Q: What does SevenNet-0 (machine-learned potential) give for UPb2 intermetallic (Cmmm)?
A: The mean atomic volume is 28.0 Å^3/atom.

Task: estimate the HSE06 result for Ba2SrWO6 (C2/m).
Answer: E_form -2.78 eV per atom

Task: estimate the PBEsol result for Sr6Te5Se (C2/m).
Answer: mean atomic volume 35.0 Å^3/atom

Q: What does LDA give for In_Al (site 2 of 2) in Ga4Al4PAs7 (R3) (1 in every 8 substituted) (remark: doubtful: it includes the strain energy of another functional's geometry)?
A: The substitutional energy is 0.56 eV.

Q: What does r²SCAN give for Sb_Ni (site 1 of 2) in strontium nickel oxide SrNi4O8 (R-3m) (1 in every 8 substituted)?
A: The average DOS within approximately ±0.4 eV of the Fermi level is 0.180 states/eV per atom, the spin polarization P close to the Fermi level is 30.54 %, the total spin moment m_s of the cell is 4.996 μ_B and the largest on-site spin moment is 1.688 μ_B.

Q: What does r²SCAN give for the vanadium telluride V2Te3 (R-3c)?
A: The average DOS within approximately ±0.4 eV of the Fermi level is 0.752 states/eV per atom and the largest on-site spin moment is 2.199 μ_B.

Q: What does PBEsol give for a (100) film of Rb3NiO2 (about 9 Å thick) (remark: doubtful)?
A: The average DOS within approximately ±0.2 eV of the Fermi level is 1.004 states/eV per atom and the spin polarization P close to the Fermi level is -90.54 %.

Task: estimate the HSE06 result for neutral V_Te (4-fold site) in Cu2ZrSTe2 (P-1) (24-atom cell, chemical potentials of the pure elements) (remark: doubtful: it includes the strain energy of another functional's geometry).
Answer: defect formation enthalpy ΔH_f 3.33 eV